Computed values

BeCu2Cl4 (I-42m) / PBEsol / elastic constant C33 52.31 GPa / elastic constant C44 21.23 GPa / Poisson's ratio (Hill average) 0.319 / longitudinal speed of sound in a polycrystal 3.892 km/s / transverse speed of sound in a polycrystal 2.005 km/s / elastic Debye temperature 248.8 K
magnesium oxide (MgO4) (P2/m) / LDA / energy of formation -1.09 eV per atom
In3GaTe2SeS (Cm), +6.75% shear strain between [001] and [010] / PET-OMAD-S+D3(BJ) (machine-learned potential) (remark: without LO-TO splitting) / top optical phonon 288 cm⁻¹
Zn3HgS2Se2 (Pmm2) / r²SCAN / hole mass (harmonic mean over directions) 0.294 m_e
Er-Mn-Fe compound ErMnFe4 (F-43m) / PET-OMat-S (machine-learned potential) / volume 13.8 Å³ per atom
magnesium aluminum silicide (MgAl2Si2) (P-3m1) / LDA / energy of formation -0.02 eV per atom
W-Ru-Al compound WRu3Al2 (P4/mmm), +2% biaxial strain in (100), no Poisson relaxation / PBEsol / density of states within about 0.2 eV of the Fermi level 0.562 states/eV per atom / mean in-plane stress, positive in tension 10.17 GPa
AlIn5As2Sb4 (P3m1) / r2SCANh / volume 31.6 Å³ per atom